Task: estimate the Boltzmann transport at a constant relaxation time (r2SCAN's bands fitted to HSE06's, with spin-orbit coupling) result for Sn3Ge in I-42d (temperature: 300, bands: hse06, doping: 20).
Answer: Seebeck coefficient at 300 K and an electron concentration of 10²⁰ cm⁻³ in the constant relaxation time approximation -70 uV/K, inertial (conductivity) effective mass at 300 K with 10²⁰ electrons/cm³ 0.12 m₀, Fermi surface complexity factor at 300 K for an electron concentration of 10²⁰ cm⁻³ 9.3, maximum n-type power factor at 300 K (τ = 10 fs) 12.7 μW/(cm K²), best-axis power factor S²σ at optimal electron doping at 300 K for a relaxation time of 10 fs 12.9 μW/(cm K²) and thermoelectric power factor (PF) anisotropy ratio, best/worst axis, with electron doping optimized for the best axis (T = 300 K) 1.0